inverse spinel Fe2TiO4 (space group Imma)
functional: PBE
E_form: -1.8 eV/atom
lab value: Fe2TiO4 (ulvospinel, Fd-3m): formation enthalpy = -1488.5 kJ/mol (298 K)

YFe3 (space group R-3m)
functional: r²SCAN
E_form: 0.0 eV/atom

Cu3Au-type Pd3Sn
functional: HSE06+D3
E_form: -0.7 eV/atom

Ag2In2GeSe6 (space group Cc)
functional: SCAN
E_form: -0.4 eV/atom